Computed values

compound  symmetry  case  theory  result
Mg2SrAs2  P-3m1  +1.5% [0001] uniaxial strain  DFT-PBEsol  ΔE vs. the undeformed cell 1.332 meV/atom; uniaxial stress (tension positive) 1.181 GPa
In2GaP3  I-4m2  -0.75% biaxial strain in the (001) plane  DFT-PBEsol  ΔE vs. the undeformed cell 0.892 meV/atom; mean in-plane stress (negative in compression) -0.780 GPa
ordered Cs0.5K0.5HS  Pm  biaxial ε∥ = +1%, (100) plane  DFT-PBEsol  ΔE vs. the undeformed cell 0.232 meV/atom; mean in-plane stress (negative in compression) 0.152 GPa
K4InI3Br2  C2/m  +3% uniaxial strain along [010]  SevenNet-l3i5+D3(BJ) (machine-learned potential)  ΔE vs. the undeformed cell 3.349 meV/atom; uniaxial stress (tension positive) 0.847 GPa
Al3P2As  Imm2  biaxial ε∥ = +0.8%, (001) plane  DFT (LDA)  ΔE vs. the undeformed cell 0.956 meV/atom; mean in-plane stress (negative in compression) 0.959 GPa
palladium tetrafluoride  Fdd2  biaxial ε∥ = +0.8%, (001) plane  MACE-MPA-0+D3(BJ) (machine-learned potential)  ΔE vs. the undeformed cell 0.420 meV/atom; mean in-plane stress (negative in compression) 0.615 GPa
ScSb2Se2S2Br  C2/m  +2% [010] uniaxial strain, lateral dimensions fixed  rVV10  ΔE vs. the undeformed cell 3.004 meV/atom; uniaxial stress (tension positive) 1.830 GPa
Sr2OIBr  Ima2  +1.5% (100) biaxial strain, out-of-plane dimension fixed  vdW-DF-cx  ΔE vs. the undeformed cell 2.735 meV/atom; mean in-plane stress (negative in compression) 0.937 GPa
Mo4WTa  Cmmm  -3% (010) biaxial strain, out-of-plane dimension fixed  EAM (force field)  ΔE vs. the undeformed cell 58.29 meV/atom; mean in-plane stress (negative in compression) -20.31 GPa
Hg3SeTe2  I-4m2  -0.75% [100] uniaxial strain  DFT-PBEsol  ΔE vs. the undeformed cell 0.205 meV/atom; uniaxial stress (tension positive) -0.286 GPa
NbLa2AsO8  I-4m2  biaxial ε∥ = +1%, (100) plane  MACE-MPA-0 (machine-learned potential)  ΔE vs. the undeformed cell 2.450 meV/atom; mean in-plane stress (negative in compression) 2.362 GPa
α-lithium oxide  -  biaxial ε∥ = -1.5%, (110) plane  DFT-r2SCAN  ΔE vs. the undeformed cell 2.537 meV/atom; mean in-plane stress (negative in compression) -3.486 GPa
chalcopyrite zinc tin antimonide  -  biaxial ε∥ = +2.4%, (001) plane  PET-OMAD-S (machine-learned potential)  ΔE vs. the undeformed cell 6.141 meV/atom; mean in-plane stress (negative in compression) 1.317 GPa
Cd3Zn3S2Se4  P3m1  -0.8% uniaxial strain along [1-100]  Stillinger-Weber (force field)  ΔE vs. the undeformed cell 0.468 meV/atom; uniaxial stress (tension positive) -0.760 GPa
PbZnAg2S4  I-4  biaxial ε∥ = -1.5%, (001) plane  PET-OMat-S (machine-learned potential)  ΔE vs. the undeformed cell 1.634 meV/atom; mean in-plane stress (negative in compression) -0.687 GPa
cesium hexafluorobromate  R-3m  biaxial ε∥ = +1.5%, (11-20) plane  DFT (LDA)  ΔE vs. the undeformed cell 0.927 meV/atom; mean in-plane stress (negative in compression) 0.591 GPa